Simulation summary

We ran r2SCAN+rVV10 on KICl2 (Pnma) and found that its formation energy is -1.30 eV per atom.

When Lu2IBr5 (F222) is calculated with r2SCAN, the formation energy is -1.98 eV per atom.

When SiB (P63/mmc) is calculated with r2SCAN, the formation energy is 0.73 eV per atom.

We ran r2SCAN+D4 on RhTe (R-3m) and found that its formation energy is -0.16 eV per atom.

We ran r2SCAN+rVV10 on LaY3Rh3PtSbTe3 (P63mc) and found that its formation energy is -1.25 eV per atom.

We ran LDA on FeBe4Al (F-43m) and found that its formation energy is -0.25 eV per atom.

When Cu3AlTe4 (Pmn21) is calculated with r2SCAN, the formation energy is -0.23 eV per atom.

When Cu2O(SeO3) (P213) is calculated with r2SCAN+U, the formation energy is -0.86 eV per atom.